Calculated properties

At the revPBE level, hexagonal BN (remark: doubtful) shows a mh* (harmonic average over directions) of 1.012 m_0. According to DFT-r2SCAN, GaB3N2P2 (space group Pmm2) has a mh* (harmonic average over directions) of 0.429 m_0. According to WC, HfZrO4 (space group Pc) (-1.5% (001) biaxial strain) has a mh* (harmonic average over directions) of 2.021 m_0. At the DFT-PBEsol level, Ce2CdHgO6 (space group R32) (+3.6% (11-20) biaxial strain) (remark: doubtful) shows a mh* (harmonic average over directions) of 3.212 m_0.